Calculated properties

r2SCAN gives tetragonal GaAu2CaGe (P4/nmm, No. 129) a volume-normalised absorption cross-section of a small spherical particle in water over 400–700 nm of 23 μm²/μm³ and a volume-normalised absorption cross-section of a small spherical particle in water over 700–1350 nm of 6.1 μm²/μm³.
r2SCAN predicts that Pd2RhSn (P4/mmm) has a volume-normalised absorption cross-section of a small spherical particle in water over 400–700 nm of 13 μm²/μm³ and a volume-normalised absorption cross-section of a small spherical particle in water over 700–1350 nm of 3.8 μm²/μm³.